r2SCAN+rVV10 run on α-cristobalite SiO2(101) with 4.9 single silanols per nm², band of the Si-O stretch of OH bonded to Si (mixed with the bend of OH bonded to Si; motion of the slab's own bonds; 5 modes per cell) at the reacting site before the step O-H* + Ru(EtCp)(dmpd) → O-Ru(dmpd)* + EtCpH (dmpd = 2,4-dimethylpentadienyl), 1.6 nm² cell (remark: such values missed their lab check in r2SCAN+rVV10) finished: harmonic wavenumber of the band's lowest mode = 891 cm-1, harmonic wavenumber of the band's highest mode = 957 cm-1